Simulation summary

Within r2SCAN+rVV10, (Mg, Sb) co-doped rutile TiO<sub>2</sub> with 4 Mg and 8 Sb on Ti sites in 12 formula units (space group P42/mnm, lowest-energy configuration sampled, fully relaxed at zero pressure) (remark: not checked against measurements) is found to have a mean bond length of Sb of 1.989 Å, a shortest bond of Sb of 1.981 Å, an effective coordination number of Sb of 6, a largest displacement of Sb from its ideal site of 0.01 Å, a mean bond length of Mg of 2.047 Å and a shortest bond of Mg of 2.035 Å.